r2SCAN0 gives Hg5SeTe4 (Imm2, no. 44) (fixed Cd5SeTe4 cell) a calculated energy gap of 0.40 eV.

PBEsol gives VTlK2Se4 (I-42m, no. 121) (at a pressure of 1 GPa) a volume per atom of 27.9 Å3/atom.

PET-OMAD-S+D3(BJ) (machine-learned potential) predicts that Bi7AsS12 (Pm, no. 6) has a largest normal-mode wavenumber at the simulation cell's Brillouin-zone center of 333.8 1/cm.

PBEsol gives Al2GaHf (I4/mmm, no. 139) a lowest zone-centre optic mode frequency (negative when imaginary) of 82.44 1/cm, an ab-plane electron-phonon resistivity at 300 K of 9.689 micro-ohm cm, a phonon-induced electrical resistivity in the c direction at 300 K of 11.12 micro-ohm cm, a dimensionless electron–phonon coupling λel-ph of 0.223 and an electronic mean free path at T = 300 K of 15.59 nm.

r²SCAN gives InAl2P2Sb (Cm) (remark: without LO-TO splitting) a highest Γ-point phonon frequency of 435 1/cm.

optPBE-vdW gives Zn2MgSe3 (I-4m2, no. 119) ((001) in-plane biaxial strain of -3%, no out-of-plane cell relaxation) a calculated energy gap of 1.71 eV.

rVV10 predicts that SbAsOS2 (Cmc21) has a ΔEf of -0.59 eV per atom.

HSE06 predicts that IrLiS2 (R-3m, no. 166) (remark: without LO-TO splitting) has a highest Γ-point phonon frequency of 346 1/cm.

PET-MAD-S 1.6 (machine-learned potential) predicts that AlInPAs (Pmm2, no. 25) (+1.5% [001] uniaxial strain) has a volume per atom of 24.3 Å3/atom.

HSE06 predicts that Al3Ru (Cmcm, no. 63) (fixed NiAl3 cell) has a calculated energy gap of 0.00 eV.

HSE06 gives AlGa3P3As (Cm, no. 8) (remark: doubtful: it includes the strain energy of another functional's geometry) a ΔEf of -0.55 eV per atom.

HISS gives AgLuZn (P-62m) a volume per atom of 20.2 Å3/atom.

PBEsol predicts that Sc6Mg2C (Fm-3m, no. 225) has a lowest zone-centre optic mode frequency (negative when imaginary) of 55.70 1/cm.

PBEsol gives MnV2Ta (Immm, no. 71) a lowest zone-centre optic mode frequency (negative when imaginary) of 174.1 1/cm.

r2SCAN+SOC predicts that TaCr2 (Fd-3m) (+2.25% biaxial strain in the (111) plane, other dimensions held) has a near-Fermi-level density of states (DOS, window half-width ≈ 0.2 eV) of 0.906 states/eV per atom, an energy difference ΔE with respect to the unstrained lattice of 23.66 meV/atom and an average of the two in-plane principal stresses (tension taken as positive) of 11.76 GPa.

SevenNet-0 (machine-learned potential) gives Ag4CuRh (Pmmm, no. 47) a ΔEf of 0.18 eV per atom.